DFT results

PBEsol run on Ti [P63/mmc], randomly placed Si atoms on Ti sites, 3.1 per 100 lattice sites finished: rms displacement u_rms of atoms from their lattice sites = 0.07 angstrom, largest principal strain against the perfect crystal at equal volume (in any cell, uncertain by up to 2 points) = 0.4 %